Simulation summary

Compound & Space group & System & Method & Remark & Result \\
\hline
monoclinic Al8 Hf3 Sc1 & Cm & Tl$_{Al}$ (site 2 of 4), site fraction 1/24 & r²SCAN & - & a-axis lattice constant 9.160 Å; length of lattice vector b 5.289 Å; lattice parameter c 9.189 Å; average of the 6 shortest interatomic distances from the doping site 2.717 Å; ΔV$_{atom}$/V$_{atom}$ 1.260 % \\
tetragonal scheelite BiVO$_{4}$ & - & As$_{Bi}$, site fraction 1/4 & r²SCAN & - & substitution energy 1.41 eV \\
orthorhombic Hg3 Se1 Te2 & Imm2 & - & HSE06 & - & theoretical bandgap 0.00 eV \\
tetragonal Fe1 Pt2 & I4/mmm & - & PBEsol & doubtful & magnetocrystalline anisotropy energy (positive for an easy axis) 1.077 meV/atom; magnetocrystalline anisotropy constant K (K > 0 for an easy axis) 12.37 MJ/m³ \\
Mg2PtPd3 & Cmmm & neutral Pd vacancy (next to 4 Mg, 4 Pd and 4 Pt), 36-atom cell, from the pure elements & r2SCAN+D3(BJ)-ATM & doubtful: it includes the strain energy of another functional's geometry & E$_{f}$ 1.58 eV \\
tetragonal Ba1 Pt2 Zn4 & P4$_{2}$/mnm & - & PBEsol & - & mean atomic volume 18.0 Å³ per atom \\
trigonal Ba3 Mn1 O9 Ti2 & P-3m1 & neutral V$_{O}$ (next to 2 Ti), 45-atom simulation cell & DD-RSH-CAM & - & theoretical energy of the lowest unoccupied state relative to the highest occupied state 0.000 eV; total spin moment m$_{s}$ of the cell 11 μ_B; largest local magnetic moment (spin contribution) 3.630 μ_B \\
Hf2CSn & R3m & - & PBEsol & - & mean density of states in a window of roughly ±0.2 eV centred on E$_{F}$ 0.352 states/eV per atom; mean Fermi speed 6.194 10⁵ m/s \\
trigonal In3 Ni2 & P-3m1 & Ru$_{Ni}$, site fraction 1/12 & r²SCAN & - & a-axis lattice constant 4.400 Å; lattice parameter c 5.304 Å; average of the 11 shortest interatomic distances from the doping site 2.786 Å; ΔV$_{atom}$/V$_{atom}$ 1.083 % \\
tetragonal Ca2 Ge1 N4 Si1 & I-4 & B$_{Si}$, site fraction 1/4 & HSE06 & doubtful: it includes the strain energy of another functional's geometry & substitution energy 4.13 eV \\
tetragonal Br2 Cl4 Cs2 La1 Na1 & I4/mmm & - & LDA & - & mean atomic volume 31.9 Å³ per atom \\
tetragonal Co1 Ni1 Ru1 & I4mm & (110) surface, 10.8 Å thick film & HSE06 & doubtful: it includes the strain energy of another functional's geometry & γ$_{surf}$ 1.92 J/m2 \\
rhombohedral C1 Si7 Sn2 & R3m & - & r²SCAN & - & mean density of states in a window of roughly ±0.4 eV centred on E$_{F}$ 0.105 states/eV per atom \\
orthorhombic In1 Ni2 Sn1 & Pmm2 & neutral V$_{Sn}$ (site 1 of 3), 24 atoms per supercell, pure elements as reference & r²SCAN & - & E$_{f}$ 2.45 eV \\
trigonal F6 Li2 Te1 & P-31m & (10-11) surface, 9.6 Å thick film & HSE06 & doubtful: it includes the strain energy of another functional's geometry & γ$_{surf}$ 0.11 J/m2 \\
orthorhombic Br1 Cu1 Hg1 Se1 & Pmma & Sb$_{Hg}$ (site 2 of 2), site fraction 1/8 & AM05 & doubtful: the moment doesn't fit the electron count, so bands are partly filled on this k-mesh & total spin moment m$_{s}$ of the cell 0.554 μ_B; largest local magnetic moment (spin contribution) 0.172 μ_B \\
orthorhombic Ag2 S4 Sn1 Ti1 & Pmn2$_{1}$ & - & PBEsol & doubtful & electron effective mass 0.97 m₀ \\
ZrTa2NbN4 & P4mm & (110) surface, 4.4 Å film & r²SCAN & - & γ$_{surf}$ 1.39 J/m2 \\
GdTe2 & P4/nmm & (100) surface, 8.8 Å film & HISS & - & largest local magnetic moment (spin contribution) 7.079 μ_B \\
trigonal Br6 Cs2 Ir1 Li1 & P-3m1 & (11-20) surface, 7.4 Å thick film & TASK & - & theoretical bandgap 2.57 eV \\
monoclinic Al3 Ga1 In4 N8 & Pm & Sc$_{In}$ (site 2 of 4), site fraction 1/8 & PBEsol & - & substitution energy -3.43 eV \\
cubic F1 H3 K4 & Pm-3m & - & r²SCAN & - & theoretical widest gap in the density of states around E$_{F}$ 3.900 eV; theoretical energy of the lowest unoccupied state relative to the highest occupied state 3.900 eV \\
Pt2Ge & P31m & Nb substituting for Pt (11-fold site), 1 in 18 & optB88-vdW & - & mean density of states in a window of roughly ±0.4 eV centred on E$_{F}$ 0.340 states/eV per atom \\
full-Heusler MgPd$_{2}$Sb & - & (110) surface, 6.8 Å thick film & LDA & - & mean density of states in a window of roughly ±0.2 eV centred on E$_{F}$ 0.556 states/eV per atom \\
hexagonal Ge1 Nb1 Ru1 & P-6m2 & neutral Ru$_{Nb}$, 36-atom simulation cell & r²SCAN & - & mean outward relaxation of the nearest neighbours around the defect -0.037 Å; greatest distance moved by any host atom 0.093 Å \\
rhombohedral Sb2 Se2 Te1 & R3m & Bi$_{Sb}$ (next to 6 Se), site fraction 1/14 & HSE06+D3(BJ) & - & theoretical widest gap in the density of states around E$_{F}$ 0.608 eV; theoretical energy of the lowest unoccupied state relative to the highest occupied state 0.608 eV \\
monoclinic Al1 Pt5 & C2/m & (110) surface, 10.9 Å thick film & HISS & - & mean density of states in a window of roughly ±0.2 eV centred on E$_{F}$ 0.503 states/eV per atom \\
tetragonal In5 Ir1 Zr1 & P4/mmm & Hf$_{Zr}$, site fraction 1/4 & vdW-DF-cx & doubtful: it includes the strain energy of another functional's geometry & substitution energy 0.65 eV \\
ordered Sr$_{0.5}$Ca$_{0.5}$Ga & - & (010) slab, ≈8-Å-thick layer with the outermost Ca substituted by Ba, indices in the ordered crystal's lattice basis & vdW-DF-C09 & - & theoretical bandgap 0.00 eV \\
monoclinic Au3 Cu1 Zn7 & Cm & - & PBEsol & - & mean atomic volume 14.4 Å³ per atom \\
Zr2N2O & Immm & V substituting for Zr, under +3% of biaxial strain in the (100) plane (on the ordered crystal's own axes), 25% V & evGW0@r2SCAN & doubtful & theoretical widest gap in the density of states around E$_{F}$ 1.509 eV \\
orthorhombic Al3 Au2 Hf2 Ir1 Zr1 & Amm2 & - & PBEsol & - & lowest zone-centre optic mode frequency (negative when imaginary) 94.99 1/cm \\